Relaxed structures from a DFT study of PH3 adsorbed on bare TiC(100)

They can include metastable forms and reference structures, such as a clean host or a free molecule. Learned potentials proposed many of the starting structures, and made any amorphous part.

A slab (C52H3PTi52), relaxed in r2SCAN+rVV10 with the first 52 atoms held:
108
Lattice="11.0156 0 0 0 11.0156 0 0 0 24" pbc="T T F"
C 0 0 5
Ti 2.118 0.424 5
C 4.237 0.847 5
Ti 6.355 1.271 5
C 8.473 1.695 5
Ti 10.592 2.118 5
C 1.695 2.542 5
Ti 3.813 2.966 5
C 5.931 3.389 5
Ti 8.05 3.813 5
C 10.168 4.237 5
Ti 1.271 4.66 5
C 3.389 5.084 5
Ti 5.508 5.508 5
C 7.626 5.931 5
Ti 9.745 6.355 5
C 0.847 6.779 5
Ti 2.966 7.203 5
C 5.084 7.626 5
Ti 7.203 8.05 5
C 9.321 8.473 5
Ti 0.424 8.897 5
C 2.542 9.321 5
Ti 4.66 9.745 5
C 6.779 10.168 5
Ti 8.897 10.592 5
Ti 0 0 7.16
C 2.118 0.424 7.16
Ti 4.237 0.847 7.16
C 6.355 1.271 7.16
Ti 8.473 1.695 7.16
C 10.592 2.118 7.16
Ti 1.695 2.542 7.16
C 3.813 2.966 7.16
Ti 5.931 3.389 7.16
C 8.05 3.813 7.16
Ti 10.168 4.237 7.16
C 1.271 4.66 7.16
Ti 3.389 5.084 7.16
C 5.508 5.508 7.16
Ti 7.626 5.931 7.16
C 9.745 6.355 7.16
Ti 0.847 6.779 7.16
C 2.966 7.203 7.16
Ti 5.084 7.626 7.16
C 7.203 8.05 7.16
Ti 9.321 8.473 7.16
C 0.424 8.897 7.16
Ti 2.542 9.321 7.16
C 4.66 9.745 7.16
Ti 6.779 10.168 7.16
C 8.897 10.592 7.16
C 0 -0.001 9.315
Ti 2.11 0.422 9.301
C 4.237 0.847 9.32
Ti 6.354 1.27 9.294
C 8.474 1.694 9.323
Ti 10.594 2.11 9.3
C 1.694 2.541 9.323
Ti 3.813 2.965 9.294
C 5.931 3.389 9.321
Ti 8.05 3.813 9.293
C 10.168 4.237 9.32
Ti 1.27 4.662 9.294
C 3.389 5.085 9.321
Ti 5.508 5.508 9.294
C 7.626 5.931 9.321
Ti 9.745 6.354 9.294
C 0.847 6.779 9.321
Ti 2.965 7.202 9.293
C 5.085 7.626 9.321
Ti 7.202 8.05 9.293
C 9.322 8.474 9.323
Ti 0.422 8.906 9.301
C 2.541 9.322 9.323
Ti 4.662 9.745 9.294
C 6.778 10.168 9.32
Ti 8.906 10.594 9.301
Ti 4.235 0.847 11.396
Ti 8.468 1.698 11.396
Ti 1.698 2.547 11.396
Ti 5.931 3.39 11.398
Ti 10.169 4.235 11.397
Ti 3.39 5.085 11.398
Ti 7.626 5.93 11.397
Ti 0.847 6.78 11.397
Ti 5.085 7.626 11.397
Ti 9.316 8.467 11.394
Ti 2.549 9.317 11.395
Ti 6.78 10.169 11.396
Ti 0 0 11.466
C 2.131 0.427 11.508
C 6.355 1.273 11.505
C 10.59 2.131 11.508
C 3.813 2.967 11.504
C 8.048 3.813 11.504
C 1.273 4.66 11.505
C 5.508 5.508 11.504
C 9.742 6.355 11.505
C 2.968 7.202 11.504
C 7.202 8.048 11.504
C 0.427 8.883 11.511
C 4.66 9.743 11.505
C 8.883 10.59 11.509
P 10.989 10.858 14.106
H 10.165 9.886 14.717
H 1.156 10.537 14.814
H 10.598 0.926 14.931

A slab (C52H3PTi52), relaxed in r2SCAN+rVV10 with the first 52 atoms held:
108
Lattice="11.0156 0 0 0 11.0156 0 0 0 24" pbc="T T F"
C 0 0 5
Ti 2.118 0.424 5
C 4.237 0.847 5
Ti 6.355 1.271 5
C 8.473 1.695 5
Ti 10.592 2.118 5
C 1.695 2.542 5
Ti 3.813 2.966 5
C 5.931 3.389 5
Ti 8.05 3.813 5
C 10.168 4.237 5
Ti 1.271 4.66 5
C 3.389 5.084 5
Ti 5.508 5.508 5
C 7.626 5.931 5
Ti 9.745 6.355 5
C 0.847 6.779 5
Ti 2.966 7.203 5
C 5.084 7.626 5
Ti 7.203 8.05 5
C 9.321 8.473 5
Ti 0.424 8.897 5
C 2.542 9.321 5
Ti 4.66 9.745 5
C 6.779 10.168 5
Ti 8.897 10.592 5
Ti 0 0 7.16
C 2.118 0.424 7.16
Ti 4.237 0.847 7.16
C 6.355 1.271 7.16
Ti 8.473 1.695 7.16
C 10.592 2.118 7.16
Ti 1.695 2.542 7.16
C 3.813 2.966 7.16
Ti 5.931 3.389 7.16
C 8.05 3.813 7.16
Ti 10.168 4.237 7.16
C 1.271 4.66 7.16
Ti 3.389 5.084 7.16
C 5.508 5.508 7.16
Ti 7.626 5.931 7.16
C 9.745 6.355 7.16
Ti 0.847 6.779 7.16
C 2.966 7.203 7.16
Ti 5.084 7.626 7.16
C 7.203 8.05 7.16
Ti 9.321 8.473 7.16
C 0.424 8.897 7.16
Ti 2.542 9.321 7.16
C 4.66 9.745 7.16
Ti 6.779 10.168 7.16
C 8.897 10.592 7.16
Ti 2.121 0.428 9.3
C 4.238 0.849 9.321
Ti 6.354 1.274 9.293
C 8.472 1.696 9.32
Ti 10.588 2.128 9.287
C 1.695 2.546 9.322
Ti 3.815 2.968 9.293
C 5.931 3.39 9.318
Ti 8.047 3.811 9.293
C 10.168 4.232 9.321
Ti 1.274 4.649 9.287
C 3.39 5.083 9.321
Ti 5.509 5.505 9.294
C 7.625 5.931 9.32
Ti 9.742 6.351 9.3
C 0.846 6.786 9.338
Ti 2.971 7.202 9.3
C 5.088 7.626 9.323
Ti 7.192 8.046 9.288
C 9.331 8.476 9.342
Ti 0.428 8.896 9.265
C 2.535 9.319 9.334
Ti 4.671 9.749 9.286
C 6.775 10.168 9.322
Ti 8.892 10.592 9.301
C 0.003 11.007 9.341
Ti 11 0.071 11.386
Ti 4.244 0.861 11.395
Ti 8.463 1.7 11.395
Ti 1.701 2.547 11.397
Ti 5.931 3.391 11.397
Ti 10.159 4.229 11.396
Ti 3.398 5.079 11.396
Ti 7.621 5.921 11.396
Ti 0.856 6.702 11.382
Ti 5.091 7.618 11.398
Ti 9.252 8.46 11.393
Ti 2.622 9.341 11.383
Ti 6.775 10.176 11.397
C 2.128 0.445 11.503
C 6.354 1.275 11.502
C 10.589 2.117 11.506
C 3.817 2.968 11.502
C 8.046 3.811 11.502
C 1.268 4.659 11.508
C 5.509 5.504 11.502
C 9.732 6.338 11.499
C 2.982 7.189 11.505
C 7.204 8.05 11.51
C 4.662 9.747 11.51
C 8.883 10.603 11.5
C 0.402 8.9 11.726
P 0.84 8.818 13.359
H 2.191 9.203 13.684
H 0.796 7.549 14.01
H 0.129 9.627 14.286

A slab (C52H3PTi52), relaxed in r2SCAN+rVV10 with the first 52 atoms held:
108
Lattice="11.0156 0 0 0 11.0156 0 0 0 24" pbc="T T F"
C 0 0 5
Ti 2.118 0.424 5
C 4.237 0.847 5
Ti 6.355 1.271 5
C 8.473 1.695 5
Ti 10.592 2.118 5
C 1.695 2.542 5
Ti 3.813 2.966 5
C 5.931 3.389 5
Ti 8.05 3.813 5
C 10.168 4.237 5
Ti 1.271 4.66 5
C 3.389 5.084 5
Ti 5.508 5.508 5
C 7.626 5.931 5
Ti 9.745 6.355 5
C 0.847 6.779 5
Ti 2.966 7.203 5
C 5.084 7.626 5
Ti 7.203 8.05 5
C 9.321 8.473 5
Ti 0.424 8.897 5
C 2.542 9.321 5
Ti 4.66 9.745 5
C 6.779 10.168 5
Ti 8.897 10.592 5
Ti 0 0 7.16
C 2.118 0.424 7.16
Ti 4.237 0.847 7.16
C 6.355 1.271 7.16
Ti 8.473 1.695 7.16
C 10.592 2.118 7.16
Ti 1.695 2.542 7.16
C 3.813 2.966 7.16
Ti 5.931 3.389 7.16
C 8.05 3.813 7.16
Ti 10.168 4.237 7.16
C 1.271 4.66 7.16
Ti 3.389 5.084 7.16
C 5.508 5.508 7.16
Ti 7.626 5.931 7.16
C 9.745 6.355 7.16
Ti 0.847 6.779 7.16
C 2.966 7.203 7.16
Ti 5.084 7.626 7.16
C 7.203 8.05 7.16
Ti 9.321 8.473 7.16
C 0.424 8.897 7.16
Ti 2.542 9.321 7.16
C 4.66 9.745 7.16
Ti 6.779 10.168 7.16
C 8.897 10.592 7.16
C 0 0.004 9.341
Ti 2.122 0.424 9.31
C 4.236 0.849 9.33
Ti 6.355 1.272 9.283
C 8.473 1.695 9.334
Ti 10.601 2.114 9.311
C 1.692 2.539 9.346
Ti 3.818 2.975 9.292
C 5.929 3.393 9.319
Ti 8.045 3.815 9.295
C 10.169 4.234 9.333
Ti 1.273 4.668 9.292
C 3.39 5.089 9.319
Ti 5.51 5.511 9.291
C 7.623 5.933 9.316
Ti 9.74 6.362 9.286
C 0.845 6.78 9.318
Ti 2.969 7.198 9.287
C 5.083 7.627 9.316
Ti 7.2 8.047 9.291
C 9.317 8.469 9.318
Ti 0.421 8.887 9.288
C 2.54 9.322 9.328
Ti 4.665 9.741 9.292
C 6.777 10.167 9.318
Ti 8.887 10.585 9.29
Ti 4.279 0.856 11.382
Ti 8.421 1.69 11.392
Ti 1.743 2.62 11.428
Ti 5.93 3.402 11.395
Ti 10.151 4.296 11.38
Ti 3.4 5.103 11.395
Ti 7.617 5.935 11.395
Ti 0.845 6.783 11.392
Ti 5.088 7.627 11.395
Ti 9.305 8.461 11.394
Ti 2.55 9.277 11.381
Ti 6.772 10.159 11.393
Ti 10.96 10.941 11.393
C 6.35 1.273 11.502
C 3.823 2.986 11.502
C 8.039 3.824 11.499
C 1.277 4.688 11.502
C 5.508 5.515 11.5
C 9.737 6.356 11.5
C 2.965 7.208 11.496
C 7.197 8.046 11.499
C 0.408 8.884 11.506
C 4.667 9.737 11.498
C 8.876 10.575 11.498
C 2.128 0.416 11.556
C 10.555 2.118 11.575
H 2.409 0.221 12.624
P 0.096 1.919 13.267
H 0.011 0.484 13.54
H 10.003 2.261 14.098

A slab (C52H3PTi52), relaxed in rev-vdW-DF2 with the first 52 atoms held:
108
Lattice="11.0101 0 0 0 11.0101 0 0 0 23.988" pbc="T T F"
C 0 0 4.997
Ti 2.117 0.424 4.997
C 4.235 0.847 4.997
Ti 6.352 1.27 4.997
C 8.469 1.694 4.997
Ti 10.587 2.117 4.997
C 1.694 2.541 4.997
Ti 3.811 2.965 4.997
C 5.928 3.387 4.997
Ti 8.046 3.811 4.997
C 10.163 4.235 4.997
Ti 1.27 4.658 4.997
C 3.387 5.082 4.997
Ti 5.505 5.505 4.997
C 7.622 5.928 4.997
Ti 9.74 6.352 4.997
C 0.847 6.776 4.997
Ti 2.965 7.199 4.997
C 5.082 7.622 4.997
Ti 7.199 8.046 4.997
C 9.316 8.469 4.997
Ti 0.424 8.893 4.997
C 2.541 9.316 4.997
Ti 4.658 9.74 4.997
C 6.776 10.163 4.997
Ti 8.893 10.587 4.997
Ti 0 0 7.156
C 2.117 0.424 7.156
Ti 4.235 0.847 7.156
C 6.352 1.27 7.156
Ti 8.469 1.694 7.156
C 10.587 2.117 7.156
Ti 1.694 2.541 7.156
C 3.811 2.965 7.156
Ti 5.928 3.387 7.156
C 8.046 3.811 7.156
Ti 10.163 4.235 7.156
C 1.27 4.658 7.156
Ti 3.387 5.082 7.156
C 5.505 5.505 7.156
Ti 7.622 5.928 7.156
C 9.74 6.352 7.156
Ti 0.847 6.776 7.156
C 2.965 7.199 7.156
Ti 5.082 7.622 7.156
C 7.199 8.046 7.156
Ti 9.316 8.469 7.156
C 0.424 8.893 7.156
Ti 2.541 9.316 7.156
C 4.658 9.74 7.156
Ti 6.776 10.163 7.156
C 8.893 10.587 7.156
C 0 0 9.313
Ti 2.125 0.425 9.293
C 4.235 0.847 9.308
Ti 6.344 1.269 9.294
C 8.469 1.694 9.314
Ti 10.586 2.117 9.287
C 1.694 2.54 9.316
Ti 3.812 2.956 9.294
C 5.928 3.387 9.316
Ti 8.046 3.811 9.287
C 10.163 4.235 9.314
Ti 1.271 4.658 9.287
C 3.388 5.082 9.313
Ti 5.504 5.506 9.287
C 7.622 5.929 9.314
Ti 9.74 6.352 9.287
C 0.847 6.775 9.314
Ti 2.965 7.198 9.287
C 5.082 7.622 9.313
Ti 7.199 8.045 9.287
C 9.317 8.469 9.314
Ti 0.423 8.893 9.287
C 2.541 9.317 9.316
Ti 4.656 9.748 9.294
C 6.775 10.164 9.316
Ti 8.894 10.587 9.287
Ti 0.002 0 11.388
Ti 8.469 1.694 11.389
Ti 1.689 2.544 11.388
Ti 5.933 3.394 11.386
Ti 10.163 4.235 11.389
Ti 3.388 5.08 11.388
Ti 7.623 5.929 11.389
Ti 0.847 6.775 11.389
Ti 5.081 7.624 11.388
Ti 9.317 8.469 11.389
Ti 2.538 9.312 11.388
Ti 6.782 10.159 11.386
C 2.105 0.421 11.508
Ti 4.235 0.847 11.451
C 6.365 1.273 11.511
C 10.587 2.119 11.505
C 3.808 2.977 11.508
C 8.046 3.813 11.504
C 1.269 4.659 11.504
C 5.507 5.505 11.505
C 9.74 6.352 11.504
C 2.962 7.199 11.505
C 7.2 8.045 11.504
C 0.423 8.891 11.504
C 4.66 9.727 11.508
C 8.893 10.585 11.504
P 4.38 0.864 14.088
H 5.275 10.983 14.747
H 4.803 2.044 14.765
H 3.252 0.6 14.922

A slab (C52H3PTi52), relaxed in vdW-DF2 with the first 52 atoms held:
108
Lattice="11.2415 0 0 0 11.2415 0 0 0 24.492" pbc="T T F"
C 0 0 5.103
Ti 2.161 0.433 5.103
C 4.324 0.864 5.103
Ti 6.485 1.297 5.103
C 8.647 1.73 5.103
Ti 10.809 2.161 5.103
C 1.73 2.594 5.103
Ti 3.891 3.027 5.103
C 6.053 3.459 5.103
Ti 8.215 3.891 5.103
C 10.376 4.324 5.103
Ti 1.297 4.755 5.103
C 3.459 5.188 5.103
Ti 5.621 5.621 5.103
C 7.782 6.053 5.103
Ti 9.945 6.485 5.103
C 0.864 6.918 5.103
Ti 3.027 7.351 5.103
C 5.188 7.782 5.103
Ti 7.351 8.215 5.103
C 9.512 8.647 5.103
Ti 0.433 9.079 5.103
C 2.594 9.512 5.103
Ti 4.755 9.945 5.103
C 6.918 10.376 5.103
Ti 9.079 10.809 5.103
Ti 0 0 7.307
C 2.161 0.433 7.307
Ti 4.324 0.864 7.307
C 6.485 1.297 7.307
Ti 8.647 1.73 7.307
C 10.809 2.161 7.307
Ti 1.73 2.594 7.307
C 3.891 3.027 7.307
Ti 6.053 3.459 7.307
C 8.215 3.891 7.307
Ti 10.376 4.324 7.307
C 1.297 4.755 7.307
Ti 3.459 5.188 7.307
C 5.621 5.621 7.307
Ti 7.782 6.053 7.307
C 9.945 6.485 7.307
Ti 0.864 6.918 7.307
C 3.027 7.351 7.307
Ti 5.188 7.782 7.307
C 7.351 8.215 7.307
Ti 9.512 8.647 7.307
C 0.433 9.079 7.307
Ti 2.594 9.512 7.307
C 4.755 9.945 7.307
Ti 6.918 10.376 7.307
C 9.079 10.809 7.307
C -0.001 0 9.511
Ti 2.172 0.435 9.488
C 4.324 0.865 9.509
Ti 6.474 1.295 9.489
C 8.648 1.73 9.511
Ti 10.808 2.161 9.479
C 1.731 2.593 9.514
Ti 3.893 3.016 9.488
C 6.052 3.458 9.514
Ti 8.216 3.891 9.478
C 10.376 4.324 9.511
Ti 1.298 4.756 9.479
C 3.459 5.189 9.511
Ti 5.62 5.622 9.479
C 7.783 6.054 9.511
Ti 9.945 6.485 9.48
C 0.865 6.917 9.511
Ti 3.027 7.349 9.479
C 5.188 7.782 9.511
Ti 7.35 8.214 9.478
C 9.513 8.647 9.511
Ti 0.432 9.08 9.479
C 2.595 9.513 9.514
Ti 4.753 9.955 9.488
C 6.917 10.377 9.514
Ti 9.081 10.81 9.479
Ti 0.002 0 11.62
Ti 8.646 1.729 11.62
Ti 1.723 2.599 11.618
Ti 6.059 3.467 11.617
Ti 10.376 4.324 11.621
Ti 3.459 5.186 11.62
Ti 7.783 6.054 11.621
Ti 0.865 6.916 11.621
Ti 5.188 7.784 11.62
Ti 9.514 8.647 11.621
Ti 2.589 9.505 11.618
Ti 6.927 10.371 11.616
C 2.149 0.43 11.737
Ti 4.324 0.865 11.702
C 6.499 1.3 11.739
C 10.809 2.164 11.733
C 3.888 3.039 11.737
C 8.215 3.893 11.732
C 1.295 4.756 11.732
C 5.623 5.621 11.732
C 9.944 6.485 11.732
C 3.024 7.35 11.732
C 7.352 8.214 11.732
C 0.432 9.078 11.732
C 4.758 9.931 11.737
C 9.08 10.807 11.732
P 4.451 0.851 14.458
H 5.393 0.006 15.099
H 4.79 2.035 15.163
H 3.339 0.496 15.268

A slab (C52H3PTi52), relaxed in RPBE with the first 52 atoms held:
108
Lattice="11.1137 0 0 0 11.1137 0 0 0 24.2136" pbc="T T F"
C 0 0 5.045
Ti 2.137 0.428 5.045
C 4.275 0.855 5.045
Ti 6.412 1.282 5.045
C 8.548 1.71 5.045
Ti 10.686 2.137 5.045
C 1.71 2.565 5.045
Ti 3.847 2.992 5.045
C 5.984 3.419 5.045
Ti 8.122 3.847 5.045
C 10.258 4.275 5.045
Ti 1.282 4.702 5.045
C 3.419 5.129 5.045
Ti 5.557 5.557 5.045
C 7.694 5.984 5.045
Ti 9.832 6.412 5.045
C 0.855 6.839 5.045
Ti 2.992 7.267 5.045
C 5.129 7.694 5.045
Ti 7.267 8.122 5.045
C 9.404 8.548 5.045
Ti 0.428 8.976 5.045
C 2.565 9.404 5.045
Ti 4.702 9.832 5.045
C 6.839 10.258 5.045
Ti 8.976 10.686 5.045
Ti 0 0 7.224
C 2.137 0.428 7.224
Ti 4.275 0.855 7.224
C 6.412 1.282 7.224
Ti 8.548 1.71 7.224
C 10.686 2.137 7.224
Ti 1.71 2.565 7.224
C 3.847 2.992 7.224
Ti 5.984 3.419 7.224
C 8.122 3.847 7.224
Ti 10.258 4.275 7.224
C 1.282 4.702 7.224
Ti 3.419 5.129 7.224
C 5.557 5.557 7.224
Ti 7.694 5.984 7.224
C 9.832 6.412 7.224
Ti 0.855 6.839 7.224
C 2.992 7.267 7.224
Ti 5.129 7.694 7.224
C 7.267 8.122 7.224
Ti 9.404 8.548 7.224
C 0.428 8.976 7.224
Ti 2.565 9.404 7.224
C 4.702 9.832 7.224
Ti 6.839 10.258 7.224
C 8.976 10.686 7.224
C 0 0 9.4
Ti 2.146 0.429 9.381
C 4.275 0.855 9.402
Ti 6.402 1.28 9.381
C 8.549 1.71 9.4
Ti 10.685 2.137 9.373
C 1.711 2.564 9.403
Ti 3.849 2.983 9.381
C 5.983 3.419 9.403
Ti 8.122 3.847 9.373
C 10.258 4.274 9.401
Ti 1.282 4.702 9.373
C 3.419 5.13 9.4
Ti 5.556 5.558 9.373
C 7.694 5.985 9.4
Ti 9.831 6.412 9.373
C 0.855 6.839 9.4
Ti 2.993 7.265 9.373
C 5.129 7.694 9.4
Ti 7.266 8.121 9.372
C 9.404 8.549 9.4
Ti 0.427 8.977 9.373
C 2.565 9.405 9.403
Ti 4.7 9.84 9.381
C 6.838 10.259 9.403
Ti 8.978 10.687 9.373
Ti 0.001 0 11.49
Ti 8.549 1.71 11.49
Ti 1.704 2.568 11.49
Ti 5.989 3.427 11.489
Ti 10.258 4.275 11.492
Ti 3.42 5.128 11.49
Ti 7.695 5.985 11.492
Ti 0.854 6.838 11.492
Ti 5.129 7.695 11.49
Ti 9.405 8.548 11.492
Ti 2.561 9.398 11.49
Ti 6.846 10.254 11.489
C 2.124 0.425 11.619
Ti 4.275 0.855 11.568
C 6.426 1.285 11.622
C 10.686 2.139 11.616
C 3.843 3.006 11.62
C 8.122 3.849 11.616
C 1.28 4.702 11.616
C 5.559 5.557 11.616
C 9.831 6.412 11.616
C 2.99 7.267 11.616
C 7.268 8.121 11.615
C 0.427 8.975 11.615
C 4.704 9.817 11.62
C 8.976 10.684 11.616
P 4.371 0.871 14.309
H 4.802 2.035 15.011
H 5.219 11.074 15.007
H 3.217 0.637 15.117

A slab (C52H3PTi52), relaxed in rev-vdW-DF2 with the first 52 atoms held:
108
Lattice="11.0101 0 0 0 11.0101 0 0 0 23.988" pbc="T T F"
C 0 0 4.997
Ti 2.117 0.424 4.997
C 4.235 0.847 4.997
Ti 6.352 1.27 4.997
C 8.469 1.694 4.997
Ti 10.587 2.117 4.997
C 1.694 2.541 4.997
Ti 3.811 2.965 4.997
C 5.928 3.387 4.997
Ti 8.046 3.811 4.997
C 10.163 4.235 4.997
Ti 1.27 4.658 4.997
C 3.387 5.082 4.997
Ti 5.505 5.505 4.997
C 7.622 5.928 4.997
Ti 9.74 6.352 4.997
C 0.847 6.776 4.997
Ti 2.965 7.199 4.997
C 5.082 7.622 4.997
Ti 7.199 8.046 4.997
C 9.316 8.469 4.997
Ti 0.424 8.893 4.997
C 2.541 9.316 4.997
Ti 4.658 9.74 4.997
C 6.776 10.163 4.997
Ti 8.893 10.587 4.997
Ti 0 0 7.156
C 2.117 0.424 7.156
Ti 4.235 0.847 7.156
C 6.352 1.27 7.156
Ti 8.469 1.694 7.156
C 10.587 2.117 7.156
Ti 1.694 2.541 7.156
C 3.811 2.965 7.156
Ti 5.928 3.387 7.156
C 8.046 3.811 7.156
Ti 10.163 4.235 7.156
C 1.27 4.658 7.156
Ti 3.387 5.082 7.156
C 5.505 5.505 7.156
Ti 7.622 5.928 7.156
C 9.74 6.352 7.156
Ti 0.847 6.776 7.156
C 2.965 7.199 7.156
Ti 5.082 7.622 7.156
C 7.199 8.046 7.156
Ti 9.316 8.469 7.156
C 0.424 8.893 7.156
Ti 2.541 9.316 7.156
C 4.658 9.74 7.156
Ti 6.776 10.163 7.156
C 8.893 10.587 7.156
C -0.001 0.002 9.331
Ti 2.121 0.424 9.306
C 4.234 0.848 9.323
Ti 6.352 1.271 9.278
C 8.469 1.694 9.326
Ti 10.595 2.113 9.307
C 1.692 2.539 9.337
Ti 3.817 2.973 9.285
C 5.927 3.391 9.312
Ti 8.041 3.813 9.288
C 10.164 4.232 9.325
Ti 1.272 4.666 9.285
C 3.388 5.086 9.313
Ti 5.507 5.508 9.285
C 7.62 5.929 9.31
Ti 9.736 6.358 9.28
C 0.845 6.777 9.311
Ti 2.967 7.195 9.281
C 5.081 7.623 9.31
Ti 7.196 8.043 9.284
C 9.312 8.465 9.311
Ti 0.42 8.883 9.282
C 2.539 9.317 9.321
Ti 4.662 9.736 9.285
C 6.773 10.162 9.312
Ti 8.883 10.58 9.284
Ti 4.275 0.856 11.375
Ti 8.419 1.688 11.384
Ti 1.738 2.614 11.415
Ti 5.928 3.398 11.387
Ti 10.148 4.289 11.373
Ti 3.398 5.098 11.388
Ti 7.615 5.932 11.388
Ti 0.844 6.779 11.384
Ti 5.084 7.623 11.387
Ti 9.301 8.458 11.387
Ti 2.547 9.274 11.375
Ti 6.768 10.155 11.386
Ti 10.956 10.941 11.384
C 6.346 1.272 11.501
C 3.822 2.984 11.5
C 8.035 3.822 11.499
C 1.276 4.686 11.502
C 5.505 5.512 11.499
C 9.732 6.353 11.498
C 2.964 7.203 11.495
C 7.193 8.042 11.498
C 0.408 8.878 11.503
C 4.665 9.732 11.496
C 8.87 10.57 11.497
C 2.125 0.416 11.551
C 10.55 2.116 11.568
H 2.413 0.218 12.625
P 0.113 1.91 13.269
H 0.015 0.457 13.521
H 9.992 2.246 14.094

A slab (C52H3PTi52), relaxed in vdW-DF2 with the first 52 atoms held:
108
Lattice="11.2415 0 0 0 11.2415 0 0 0 24.492" pbc="T T F"
C 0 0 5.103
Ti 2.161 0.433 5.103
C 4.324 0.864 5.103
Ti 6.485 1.297 5.103
C 8.647 1.73 5.103
Ti 10.809 2.161 5.103
C 1.73 2.594 5.103
Ti 3.891 3.027 5.103
C 6.053 3.459 5.103
Ti 8.215 3.891 5.103
C 10.376 4.324 5.103
Ti 1.297 4.755 5.103
C 3.459 5.188 5.103
Ti 5.621 5.621 5.103
C 7.782 6.053 5.103
Ti 9.945 6.485 5.103
C 0.864 6.918 5.103
Ti 3.027 7.351 5.103
C 5.188 7.782 5.103
Ti 7.351 8.215 5.103
C 9.512 8.647 5.103
Ti 0.433 9.079 5.103
C 2.594 9.512 5.103
Ti 4.755 9.945 5.103
C 6.918 10.376 5.103
Ti 9.079 10.809 5.103
Ti 0 0 7.307
C 2.161 0.433 7.307
Ti 4.324 0.864 7.307
C 6.485 1.297 7.307
Ti 8.647 1.73 7.307
C 10.809 2.161 7.307
Ti 1.73 2.594 7.307
C 3.891 3.027 7.307
Ti 6.053 3.459 7.307
C 8.215 3.891 7.307
Ti 10.376 4.324 7.307
C 1.297 4.755 7.307
Ti 3.459 5.188 7.307
C 5.621 5.621 7.307
Ti 7.782 6.053 7.307
C 9.945 6.485 7.307
Ti 0.864 6.918 7.307
C 3.027 7.351 7.307
Ti 5.188 7.782 7.307
C 7.351 8.215 7.307
Ti 9.512 8.647 7.307
C 0.433 9.079 7.307
Ti 2.594 9.512 7.307
C 4.755 9.945 7.307
Ti 6.918 10.376 7.307
C 9.079 10.809 7.307
C -0.001 0.004 9.536
Ti 2.165 0.433 9.505
C 4.325 0.866 9.522
Ti 6.486 1.298 9.465
C 8.647 1.73 9.527
Ti 10.82 2.156 9.499
C 1.726 2.592 9.541
Ti 3.898 3.037 9.477
C 6.05 3.462 9.508
Ti 8.209 3.894 9.48
C 10.377 4.32 9.524
Ti 1.298 4.765 9.477
C 3.46 5.194 9.508
Ti 5.623 5.625 9.474
C 7.779 6.055 9.505
Ti 9.939 6.493 9.468
C 0.862 6.92 9.508
Ti 3.03 7.345 9.469
C 5.189 7.783 9.505
Ti 7.348 8.211 9.474
C 9.508 8.641 9.507
Ti 0.429 9.068 9.472
C 2.593 9.512 9.52
Ti 4.763 9.939 9.476
C 6.917 10.375 9.508
Ti 9.069 10.802 9.476
Ti 4.376 0.873 11.604
Ti 8.588 1.726 11.615
Ti 6.051 3.475 11.617
Ti 10.354 4.39 11.6
Ti 3.472 5.211 11.616
Ti 7.771 6.056 11.617
Ti 0.862 6.921 11.614
Ti 5.195 7.783 11.617
Ti 9.494 8.63 11.616
Ti 2.607 9.458 11.602
Ti 6.913 10.364 11.615
Ti 11.177 11.155 11.621
C 6.481 1.3 11.732
Ti 1.785 2.685 11.652
C 3.899 3.05 11.73
C 8.199 3.904 11.722
C 1.304 4.785 11.726
C 5.62 5.629 11.727
C 9.936 6.484 11.728
C 3.027 7.356 11.723
C 7.345 8.21 11.726
C 0.415 9.065 11.731
C 4.766 9.935 11.722
C 9.058 10.788 11.722
C 2.178 0.421 11.793
C 10.767 2.165 11.851
H 2.405 0.258 12.873
P 0.076 1.973 13.581
H 11.24 0.532 13.831
H 10.173 2.283 14.385
